DFT-PBEsol gives the ordered AlP0.2Sb0.8(11-20) surface in R3m, No. 160 (film thickness 8.5 Å) an ionization potential (IP) of 5.0 eV.
DFT-HSE06 gives Nb_{Co} (q = 0) in Nb3Co in Pm-3n, No. 223 (32 atoms/cell) a N(E) within ~0.4 eV of EF of 0.608 states/eV per atom.
SCAN+rVV10 gives ZnInPO in Pmc2_1, No. 26 a N(E) within ~0.4 eV of EF of 0.080 states/eV per atom.
HSEsol+SOC gives a (11-20) slab of MgLa2HfO6 (ca. 11 Å thick, outermost oxygen exchanged for selenium) a computed band gap of 3.6 eV.
DFT-r2SCAN predicts that the (001) surface of KFeCl4 in P21/c (9.7 Å film) has a computed band gap of 2.1 eV.
r2SCAN+SOC gives ordered Ba0.5Ca0.5F in R-3m, No. 166 a formation energy from the elements of -3.1 eV per atom.
DFT-HSE06 gives Tl substituting for In (site 3 of 4) in PtIn5 in C2/m (1 in 20) (remark: doubtful) a N(E) within ~0.4 eV of EF of 0.206 states/eV per atom.
DFT-HSE06 predicts that NiCu3 in I4/mmm, No. 139 has a N(E) within ~0.2 eV of EF of 0.242 states/eV per atom.